{"compound": "amorphous SiO2 with 4.1 OH per nm²", "system": "band of the antisymmetric Si-O stretch of O bonded to two Si (one mode per cell) at the reacting site before the step O-H* + O-SiMe2(NMe2)* → (O)2SiMe2* + HNMe2 (earlier: SiMe2(NMe2)2 binds at O-H and loses NMe2 as HNMe2), 1.5 nm² cell", "method": "r2SCAN+rVV10", "remark": "not checked against measurements; one small patch, and a learned potential made the glass", "integrated IR absorption intensity per cell, polarised along the surface normal [km/mol]": 140}